When the (010) surface of Sc7V9O24 [P1] (ending in O over VO and, on the other side, ending in Sc over V2O5) is calculated with r²SCAN+U, the mean surface energy is 1.42 J/m² and the mean tensile surface stress averaged over directions is 0.7 N/m.
We ran r²SCAN on PrNi2In(101) [Pmma] (terminated by Pr over Ni and, on the other side, terminated by Ni over In) and found that its mean surface energy is 1.25 J/m² and its mean tensile surface stress averaged over directions is 1.4 N/m.
When the (11-21) surface of MnNiP [P-62m] (ending in 2 P over 2 Mn and, on the other side, ending in NiP over Mn) is calculated with r²SCAN, the mean surface energy is 1.20 J/m² and the mean tensile surface stress averaged over directions is 1.7 N/m.
We ran r²SCAN on the (0001) surface of Ti2AlN [R-3m] (ending in Ti over N and, on the other side, ending in Al over Ti) and found that its mean surface energy is 2.10 J/m² and its mean tensile surface stress averaged over directions is 1.5 N/m.
When Ca2PdAuAl4(001) [Amm2] (terminated by Ca over 2 Al and Pd and, on the other side, terminated by Ca over 2 Al and Au) is calculated with r²SCAN, the mean surface energy is 0.90 J/m² and the mean tensile surface stress averaged over directions is 0.2 N/m.
We ran r²SCAN+rVV10 on Y4PTe3(010) [Cmmm] (terminated by Y over 2 Te and, on the other side, terminated by Y2PTe over Y) and found that its mean surface energy is 0.69 J/m² and its mean tensile surface stress averaged over directions is 1.5 N/m.
When ZrCo3B2(01-12) [R-3m] (terminated by 2 Co over ZrCoB2 and, on the other side, terminated by Zr over CoB2) is calculated with r²SCAN, the mean surface energy is 3.10 J/m² and the mean tensile surface stress averaged over directions is 2.8 N/m.
When Mn5GeB2(101) [I4/mcm] (terminated by Mn over Mn and B and, on the other side, terminated by Mn over B, Mn and Ge) is calculated with r²SCAN, the mean surface energy is 2.10 J/m² and the mean tensile surface stress averaged over directions is 1.0 N/m.